Calculated properties

| Crystal | Functional | Remark | Result |
|---|---|---|---|
| Ti(HF)(NH)F(a) → Ti(NH)F(a) + HF(a), TiN(100), N/Ti termination | rev-vdW-DF2 | freeing the products takes more than this barrier; a reactant or product has no intact minimum | Ti-F bond length in the transition state (breaking bond) 3.12 Å; absolute value of the transition-state imaginary frequency, frozen slab 63 cm-1; Q_ads^TS (Bader, net) -0.40 e; ZPE difference between transition state and initial state -0.01 eV |
| the reaction TiF2* + H* → TiF* + HF* on Al-terminated Al3Ti(110) | rev-vdW-DF2 | the saddle is only one stage's, and another may be higher; DFT didn't follow the whole path | Ti-F bond length in the transition state (breaking bond) 2.10 Å; transition-state F–H distance for the bond being formed 1.11 Å; absolute value of the transition-state imaginary frequency, frozen slab 586 cm-1; Q_ads^TS (Bader, net) 0.19 e; ZPE difference between transition state and initial state -0.06 eV |